zinc blende GaP (F4̄3m) by GFN1-xTB (tight binding) -> shear modulus (Hill average) 39.10 GPa, Young's modulus (Hill average) 98.60 GPa, elastic constant C11 105.3 GPa, elastic constant C12 50.37 GPa, elastic constant C44 49.54 GPa, Poisson's ratio (Hill average) 0.261 [observed: shear modulus = 56.5 GPa, Young's modulus = 140 GPa, C11 = 140.5 GPa (298 K), C12 = 62.53 GPa (single crystal, 300 K), C44 = 70.5 GPa (cubic, single crystal), Poisson's ratio = 0.31 (single crystal)]
WS₃ (P4/nmm) by DFT (PBE) -> volume 33.2 Å³/atom
RuCo₃Ge₂Si₂ (Cm) by DFT (PBEsol) -> density of states within about 0.2 eV of the Fermi level 0.583 states/eV per atom
HfZrC2 (R-3m), -1% biaxial strain in the (0001) plane by DFT (PBEsol) -> strain normal to the (0001) plane 0.565 %
TaSe₂ (P6₃/mmc) by PBE+D3(BJ) (remark: without LO-TO splitting) -> highest zone-center phonon 271 cm-1
Sn2PtS4Se2, sheet by DFT (PBEsol) -> ionization potential 6.19 eV
WOS (Cmmm) by DFT (PBEsol) -> lattice constant a 6.901 Å, lattice constant b 8.411 Å, lattice constant c 2.913 Å, density 9.110 g/cm³, mean distance to the nearest neighbour 2.116 Å, shortest distance from S to its first shell of neighbours 2.334 Å
SrSi (Pnma) by DFT (PBEsol) -> density of states within about 0.2 eV of the Fermi level 0.316 states/eV per atom